r²SCAN predicts that the (110) face of Fe1 Mn4 Ni4 Pt1 [P4mm, No. 99] (d_slab = 4.1 Å) has a γ_surf of 1.93 J/m^2.
r²SCAN gives the (11-20) surface of Ti3MoC3N [R3m] (6.0 Å film) a γ_surf of 3.20 J/m^2.
r2SCAN+SOC gives the (10-10) face of N2 Sc1 Y1 [R-3m, No. 166] (d_slab = 5.7 Å) (remark: doubtful: it includes the strain energy of another functional's geometry) a γ_surf of 2.84 J/m^2.
PBEsol predicts that the (110) face of Al1 Bi1 Te3 [P2_1/m, No. 11] (d_slab = 11.1 Å) has a γ_surf of 0.24 J/m^2.
PET-OMat-S (machine-learned potential) gives the (110) surface of Y5Au4Al [P4/mmm] (7.5 Å film) a γ_surf of 0.93 J/m^2.
r²SCAN predicts that the (010) face of Co6 Fe1 Ga3 [P2_1/m, No. 11] (d_slab = 6.0 Å) has a γ_surf of 1.91 J/m^2.
SevenNet-l3i5 (machine-learned potential) predicts that the (101) face of Ba1 O5 Pd1 Tb2 [P4/mbm, No. 127] (d_slab = 4.3 Å) has a γ_surf of 0.96 J/m^2.
PBEsol predicts that the (100) face of Al1 Cu1 Ga1 [P4/nmm, No. 129] (d_slab = 16.3 Å) has a γ_surf of 1.27 J/m^2.
r2SCAN+SOC predicts that the (10-10) face of In1 La1 Pd1 Pt1 [P6_3mc, No. 186] (d_slab = 8.0 Å) has a γ_surf of 1.39 J/m^2.
HSE06 predicts that the (10-10) surface of BaPd2Ga [R-3m] (7.6 Å film) (remark: doubtful: it includes the strain energy of another functional's geometry) has a γ_surf of 0.94 J/m^2.
r²SCAN predicts that the (010) face of Ag5 In2 Sn2 [P-1, No. 2] (d_slab = 15.2 Å) has a γ_surf of 0.58 J/m^2.
PET-OMat-S (machine-learned potential) predicts that the (11-20) face of C1 Hf2 Sb1 [P6_3/mmc, No. 194] (d_slab = 6.8 Å) has a γ_surf of 1.73 J/m^2.